* SiO2 on Si0.75Ge0.25(001) strained to Si, Si dangling bond (backed by two Si and one Ge, a centre of the Pb family) near the interface, 0.9 Å into the Si0.75Ge0.25 from interface 1, total charge 0, reaction: Si-H + H2S → Si-SH + H2: r2SCAN (remark: one path at one site in one model; the reactants have a lower arrangement; not checked against measurements) ΔE‡ (forward) 1.15 eV
* SiH4* + Cl* → SiH3* + HCl* step on the (111) surface of NiSi, Ni/Si-terminated and precovered with 6.9 Cl per nm², 1.16 nm² surface supercell: rev-vdW-DF2 (remark: the surface itself rearranges; DFT didn't follow the whole path) silicon-hydrogen distance in the activated complex (bond being broken) 2.04 angstrom, H···Cl distance in the TS geometry (bond making) 1.54 angstrom, ν_imag of the transition state (magnitude, slab frozen) 660 1/cm, net Bader charge of the adsorbate at the transition state -0.05 e, zero-point energy contribution to the forward activation barrier -0.12 eV
* zircon (O4SiZr), gold substituting for zirconium: HSE06 distance between Au and its nearest neighbor O in the 0 charge state 1.99 angstrom, displacement of Au from the lattice site in charge state 0 0.36 angstrom, distance between Au and its nearest neighbor O in the -1 charge state 2.02 angstrom, displacement of Au from the lattice site in charge state -1 0.13 angstrom, distance between Au and its nearest neighbor O in the -2 charge state 2.19 angstrom, displacement of Au from the lattice site in charge state -2 0.00 angstrom
* GaN(10-10) (bare), band of the Ga-Cl stretch of Cl bonded to Ga (one mode per cell) at the reacting site after the step HfCl4 → HfCl3* + Cl*, 1.0 nm² supercell: PBEsol (remark: the product may have lower forms; less sure, as it couples to atoms that were held) harmonic frequency 370 1/cm
* gas-phase silylation Cu(dmap)2 + SiHCl3 → Cu(SiCl3)(dmap) + Hdmap, Hdmap: 1-dimethylamino-2-propanol, dmap: 1-dimethylamino-2-propoxide: PW6B95-D3(BJ)//ωB97X-D3(BJ) (remark: not checked against measurements) H(products) − H(reactants) at 298 K 71.0 kJ/mol
* glassy InGaZnO4, reaction In-O + H2 → In-H + H-O of one molecule with one In-O bond, at one 2.18 Å bond picked as typical, with the attacked In bonded to 5 O, and the leaving O to 1 Ga, 1 Zn and 1 In at angles of 114° and 126° to the bond, with the molecule beside it, before it reacts: r²SCAN+rVV10 (remark: a learned potential made the glass) In···O separation of the attacked centre and the leaving atom 2.22 angstrom, d(In–H) between the attacked atom and the attacking atom from the molecule 2.14 angstrom, distance between the attacking H of the molecule and the transferred H 0.75 angstrom, distance between the leaving-group oxygen and the transferring hydrogen 2.21 angstrom
* Ba,W-codoped polar orthorhombic HfO2 (Pca2₁) with 6.25% Ba and 6.25% W on the cation sites, zero stress, single Hf28Ba2W2O64 SQS, single domain, axis 1 ∥ long axis, axis 3 ∥ P (fluorite reference): r2SCAN (remark: not checked against measurements) elastic stiffness C11 211 GPa, elastic stiffness C22 318 GPa, elastic stiffness C33 339 GPa, elastic stiffness C23 111 GPa, elastic stiffness C13 62 GPa, elastic stiffness C12 77 GPa
* isolated Zr adatom at a close-packed step edge of W(110): transition-state theory on RPBE with r²SCAN+rVV10's prefactor (remark: the same calculation in r2SCAN+rVV10 missed its lab check on barriers; the prefactor is assumed, and may be tenfold off) rate constant k(25 °C) per path for descent of the step by the exchange mechanism 1.1e-15 s⁻¹, rate constant k(100 °C) per path for descent of the step by the exchange mechanism 3.3e-10 s⁻¹, rate constant k(250 °C) per path for descent of the step by the exchange mechanism 0.00057 s⁻¹, rate constant k(400 °C) per path for descent of the step by the exchange mechanism 1.6 s⁻¹